Simulation summary

HfO2 [Pca21], In on Hf's site / HSE (remark: the host may rearrange around In_Hf(+1); shallow levels aren't counted) / maximum stable charge: 1 e
WFe4Pt5 [No. 123], neutral V(Fe), 2g (0, 0, 0.4), iron-rich growth / r²SCAN / formation energy before geometry optimization: 1.67 eV / ΔM_tot: 2.7 Bohr magnetons
thallium bismuth telluride [No. 166], Ni(Bi) / r²SCAN+rVV10 with HSE06 band edges (remark: further charges may be stable) / no. of unpaired electrons for defect charge -1: 2
C3H9AsN6O4(011) [No. 2], outermost layer H, subsurface H2O2, from the bulk band edges / r²SCAN+rVV10 / CBM depth below vacuum: 1.8 eV
Ag2InGaSe4(102) [No. 82], outermost layer Se, subsurface Ag2InGaSe2 / r²SCAN+rVV10 / surface energy γ̄ (mean of top and bottom surfaces): 0.51 J/m^2 / occupied surface-state energy referenced to the valence band top: 0.13 eV / average of the principal surface stresses (mean of both faces, tension positive): 0.4 N/m
ordered Cd0.25Zn0.75Te [No. 215], F(Te) / r²SCAN+rVV10 with HSE06 band edges / ZPL (e⁻ capture at q = 0): 1.24 eV / dFC (electron capture, initial charge state 0): 0.64 eV / mean energy of the phonons coupled to electron capture by a center of charge 0: 17 meV / Huang–Rhys factor S (lower bound, electron capture, q = 0): 38.2 / classical CC-diagram barrier to nonradiative electron trapping by a defect of charge 0: 0.14 eV / Eem (radiative e⁻ capture, initial charge 0): 0.60 eV
NiCoMnTe3 [No. 11] / r²SCAN+rVV10 / vertical distance between the top and bottom atoms of a layer: 3.76 Å / center-to-center distance between adjacent layers in the bulk: 6.66 Å / minimum interatomic separation between neighbouring layers: 3.76 Å
La3HfBi5 [No. 193], neutral V(Hf), at the Hf-rich extreme / r²SCAN+rVV10 / formation energy before geometry optimization: 2.28 eV
LaSb0.244P0.756 [Fm-3m], random alloy / r²SCAN+rVV10 / average first-neighbour La–Sb interatomic distance: 3.18 Å / average first-neighbour La–P interatomic distance: 3.06 Å
AgAlGe2O6 [No. 15], O(i), host decomposition products as atomic reservoirs / r²SCAN with HSE06 band edges (remark: further charges may be stable) / ΔHf (EF = E_VBM + Eg/2): 1.48 eV
low quartz (silicon dioxide), (Mg(Si) + F(i)) complex / r²SCAN (remark: Mg_Si–F_i(-3) may not be converged; Mg_Si–F_i can rearrange into a lower defect) / (−2/−3) CTL above the VBM: 3.83 eV
clinopyroxene CaZnGe2O6 [C2/c], (110) surface, ending in GeO2 over O, from the bulk band edges / HSE / E_vac − E_VBM: 9.0 eV
InGaS3 [No. 36], S(Ga) / r²SCAN+rVV10 with HSE06 band edges / FWHM at 300 K of the luminescence from hole capture by a centre of charge -1: 0.37 eV
Ca10Pt7Si3(0001) [No. 193], outermost layer half a plane of Ca, subsurface 3 Pt / r²SCAN / surface energy σ: 0.9 J/m^2
4H-silicon carbide, (Cl(C) + C(i)) complex / HSE (remark: Cl_C–C_i(+1) has rearranged away from the named sites) / total magnetic moment in charge state +1: 0 Bohr magnetons
AuAlTe2 [No. 72], H(i), defect formation energy minimized over growth conditions / r²SCAN+rVV10 with HSE06 band edges / formation energy at the VBM for charge state +1: 0.59 eV / formation energy at the VBM for charge state 0: 1.60 eV / formation energy at the VBM for charge state -1: 3.04 eV
BaCu9Ge4(110) [No. 140], outermost layer half a plane of Ba, subsurface CuGe / r²SCAN / surface energy σ: 1.2 J/m^2
bismuth pentafluoride(210) [No. 87], outermost layer 2 F (out of BiF5), subsurface BiF3 (out of BiF5) and BiF5 / r²SCAN+rVV10 / perpendicular relaxation of the outermost fluorine atoms away from the slab's central plane: -0.03 Å
SrCo(AsO4)(OH) [No. 19], (010) slab, outermost layer O, subsurface H and 2 O, from the bulk band edges / r²SCAN+U / E_vac − E_VBM: 6.2 eV
Zr2Pt2GaBi [No. 122], V(Bi) / r²SCAN with HSE06 band edges (remark: further charges may be stable) / FWHM at 300 K of the luminescence from hole capture by a centre of charge -1: 0.17 eV
Cu2ZnSiTe2Se2 [Fmm2], (010) surface, ending in half a plane of Cu2Te2 over ZnSiSe2, from the bulk band edges / HSE / E_vac − E_VBM: 5.4 eV
Zr3AlC2 MAX phase [P63/mmc], (0001) surface, ending in Al over Zr / r²SCAN / E_vac − EF: 4.3 eV
Ti3ZnO [No. 63], neutral V(Ti), Wyckoff position 8f (0, 0.37, 0.04), in the Ti-rich limit / r²SCAN / formation energy: 2.3 eV
KSrCoH6 [No. 216], V(H), host decomposition products as atomic reservoirs / r²SCAN with HSE06 band edges / ΔHf (EF = E_VBM + Eg/2): 0.71 eV
K2SrNb6Cl18(10-11) [No. 148], outermost layer Cl, subsurface 2 Cl, from the bulk band edges / HSE / E_vac − E_VBM: 5.3 eV
SrSn3Sb4 [No. 62], neutral V(Sn), 4c site (0.46, 0.25, 0.85), under Sn-rich conditions / r²SCAN+rVV10 (remark: ends as Sb on Sn's site beside a vacancy of Sb) / formation energy: 1.5 eV
LiMg2RuH7 [No. 194], Tb(Li), host decomposition products as atomic reservoirs / r²SCAN with HSE06 band edges (remark: further charges may be stable) / formation energy at the VBM for charge state +2: -5.26 eV / formation energy at the VBM for charge state +1: -1.59 eV
ruthenium metal(0001) [No. 194], outermost layer Ru, subsurface Ru / r²SCAN / surface energy γ̄ (mean of top and bottom surfaces): 2.54 J/m^2 / average of the principal surface stresses (mean of both faces, tension positive): 3.0 N/m
Ag2BeSiS4 [I-4], Li on Be's site / r²SCAN with HSE06 band edges / (0/−1) CTL above the VBM: 0.21 eV / (0/−1) CTL below the CBM: 3.17 eV
CoTc2O8 [No. 164] / r²SCAN+U+rVV10 / calculated Eg (1L): 2.63 eV / calculated lowest spin-allowed direct gap of the isolated layer: 2.69 eV
AgGaSiS4 [No. 82], V(Si) / r²SCAN with HSE06 band edges (remark: further charges may be stable) / (+2/0) CTL above the VBM: 0.68 eV / (+2/0) CTL below the CBM: 2.88 eV / (0/−2) CTL above the VBM: 2.14 eV / (0/−2) CTL below the CBM: 1.42 eV / (−2/−4) CTL above the VBM: 2.94 eV / (−2/−4) CTL below the CBM: 0.61 eV
Cd3TeS2 [No. 43], Co(Cd), at (0.02, 0.08, 0.51) on the 16b Wyckoff position / r²SCAN+rVV10 with HSE06 band edges (remark: further charges may be stable) / no. of unpaired electrons for defect charge 0: 3